Computed values

rhombohedral FrBe2(BO3)F2 (#155)
functional: DFT (r2SCAN)
ΔHf: -3.0 eV per atom

Li5IrO4 (C2/m)
functional: DFT (r2SCAN)
hole effective mass at 20° from the normal to the bc plane: 3.8 m0
hole mass along the b-axis: 5.1 m0
valence-band hole effective mass at an angle of 20° to c: 7.2 m0

SrCoRhGe2 (I-4m2)
functional: DFT (r2SCAN)
volume: 18 A^3/atom

Ca2SnBi4 (I4/mmm)
functional: r2SCAN+rVV10
shortest Ca–Bi bond length: 3.39 Å
shortest Sn–Bi bond length: 3.39 Å

orthorhombic Mg2OS (#59)
functional: r2SCAN shifted to the HSE06 gap
na(589 nm): 2.12
refractive index at 589 nm for light polarized along b: 2.11
c-axis refractive index at 589 nm: 2.06

RbKIn2O2 (Cm)
functional: DFT (r2SCAN)
electron effective mass for density of states calculations: 0.74 m0
conduction band effective density of states Nc at 300 K: 1.6e+19 cm⁻³
spacing of the two lowest CBs: 1.37 eV
effective mass of a hole (m*h): 1.0 m0
density of states effective mass of holes: 2.0 m0
effective DOS Nv (T = 300 K): 6.9e+19 cm⁻³

orthorhombic La6As4P (#63)
functional: r2SCAN+rVV10
net magnetic moment μ: 0.1 Bohr magnetons per atom

tetragonal Mn3RuIr12 (#123)
functional: DFT (r2SCAN)
modulus of the Mn atomic spin moment with SO coupling: 3.45 μ_B

monoclinic Cu5MnF12 (#12)
functional: r2SCAN+U
VB1–VB2 splitting in the spin channel of the VBM: 0.32 eV

monoclinic Ag4Te2S (#12)
functional: DFT (r2SCAN)
ΔHf: -0.1 eV per atom

rhombohedral Ca2ZrNi9 (#166)
functional: DFT (r2SCAN)
smallest nickel–nickel separation d_min: 2.38 Å
shortest Zr–Ni bond length: 2.79 Å
shortest Ca–Ni bond length: 2.84 Å

tetragonal KVNiAs2 (#119)
functional: DFT (r2SCAN)
volume: 21 A^3/atom

rhombohedral Sr2MgPt (#160)
functional: r2SCAN+rVV10
mean Bader effective charge QB of Sr: 0.97 e
mean Bader effective charge QB of Mg: 1.11 e
mean Bader effective charge QB of Pt: -3.06 e

Ba3LaNb2O9 (P-3m1)
functional: DFT (r2SCAN)
local magnetic moment on Nb: 0.07 μ_B

monoclinic Ba2CuF7 (#15)
functional: DFT (r2SCAN)
mean Bader atomic volume of barium: 23.3 Å3
mean Bader atomic volume of copper: 9.6 Å3
mean Bader atomic volume of fluorine: 14.5 Å3

TlC4O2F2 (P-1)
functional: DFT (r2SCAN)
C24: 3.6 GPa
C25: -2.0 GPa
C26: -3.7 GPa
C34: 3.8 GPa
C35: -12.0 GPa
C36: 0.2 GPa

K3WOS3Cl (Pca21)
functional: r2SCAN+rVV10 shifted to the HSE06 gap
long-wavelength refractive index: 1.97
electronic dielectric constant: 3.90
refractive index at 589 nm: 2.07
long-wavelength Δn: 0.054
optical birefringence at 589 nm: 0.076
V-number: 12

orthorhombic Ca6Pd2Al (#71)
functional: DFT (r2SCAN)
density of states at the Fermi level: 0.56 per eV per atom

triclinic TlNiF6 (#2)
functional: r2SCAN+U shifted to the HSE06 gap
principal refractive index at 589 nm (53° from b): 1.70
n(589 nm) at 42° from the a axis: 1.83
refractive index n for 589 nm light polarised at 22° to the c axis: 1.87

tetragonal Ag3InAl2Se6 (#82)
functional: r2SCAN+rVV10
number of electrons in occupied 4d states per Ag atom: 9.9
silver 4d band centre (filled states only, valence band top at zero): -3.03 eV
number of electrons in occupied 5s states per In atom: 1.0
indium 5s band centre (filled states only, valence band top at zero): -6.24 eV
number of electrons in occupied 5p states per In atom: 1.6
number of electrons in occupied 3p states per Al atom: 1.6

trigonal SrRhRuO6 (#149)
functional: r2SCAN shifted to the HSE06 gap
theoretical offset of the absorption onset above the band gap: 0.18 eV
direct absorption onset at α = 10 μm⁻¹: 1.35 eV
direct contribution to the absorption coefficient at 589 nm: 42 per μm
ideal solar cell efficiency η (thickness L = 0.5 μm, direct absorption): 26.9 %

orthorhombic RuIrGaAl (#47)
functional: DFT (r2SCAN)
density of states at the Fermi level: 0.29 per eV per atom

orthorhombic TiNb5 (#65)
functional: DFT (r2SCAN)
Ti 3d PDOS at EF (states/eV/Ti atom): 1.72
Nb 4d PDOS at EF (states/eV/Nb atom): 1.16

monoclinic Ca2Ag3Ge2 (#12)
functional: DFT (r2SCAN)
volume: 21 A^3/atom